Simulation summary

Crystal	Symmetry	Theory	Result
CsGdZnSe₃	Cmcm	r2SCAN+rVV10	theoretical smallest direct gap 2.60 eV
Cs2SnAs2	Ibam	HSE	theoretical smallest direct gap 2.00 eV
HgZn2F6	Pmn21	HSE	theoretical smallest direct gap 3.17 eV
KFeO₂	I4̄2d	HSE	theoretical smallest direct gap 4.74 eV; crystallographic density D_x 3.31 g/cc
NbIBr2Cl	P-1	HSE	theoretical smallest direct gap 1.71 eV
Cu₂In₂TiS₄	P4₂/mcm	HSE	theoretical smallest direct gap 1.87 eV
Na₂SnF₆	Fddd	HSE	theoretical smallest direct gap 7.47 eV
K₄PbO₃	P2₁	HSE	theoretical smallest direct gap 3.25 eV